{"formula": "tetragonal CdHfScZn", "sg": "P4mm", "xc": "r2SCAN", "basal-plane resistivity scaling figure of merit (ρ0λ) [10⁻¹⁶ Ω m²]": 17.16, "ρ0λ along c [10⁻¹⁶ Ω m²]": 19.32}
{"formula": "monoclinic C4HfNbTa2", "sg": "P2/m", "xc": "PBEsol", "mean density of states in a window of roughly ±0.2 eV centred on EF [states/eV per atom]": 0.325, "GH [GPa]": 223.4, "E_Hill [GPa]": 541.8, "Poisson's ratio (Voigt–Reuss–Hill average)": 0.212, "vL (polycrystal) [km s⁻¹]": 6.973, "transverse elastic wave velocity in the polycrystal [km s⁻¹]": 4.214}
{"formula": "In4AlP5", "sg": "I-4m2", "xc": "PET-OMAD-S (machine-learned potential)", "K0 [GPa]": 68}
{"formula": "rhombohedral SbSc2Te", "sg": "R-3m", "xc": "r2SCAN", "formation enthalpy [eV/atom]": -1.3}